r2SCANh gives orthorhombic AlNaSe4Zn2 (space group Aem2, no. 39) (remark: doubtful: it includes the strain energy of another functional's geometry) an energy relative to the I-42m ordering of 23.27 meV atom⁻¹.